| compound | space group | system | method | calculated energy band gap [eV] |
|---|---|---|---|---|
| SbNS₂F₆ | C2/m | at 1 GPa | rev-vdW-DF2 | 2.40 |
| Al₄RhCu | Cmmm | - | mBEEF | 0.00 |